{"compound": "BaScCu2Ge2", "space_group": "P-3m1, trigonal", "method": "DFT (PBEsol)", "lowest optical phonon at the zone centre (negative if imaginary) [cm⁻¹]": 72.67, "resistivity from phonons at 300 K (in the basal plane) [μΩ cm]": 26.75, "resistivity from phonons at 300 K (along c) [μΩ cm]": 56.15, "electron-phonon coupling constant λ": 0.317, "electrons' mean free path at 300 K [nm]": 8.855}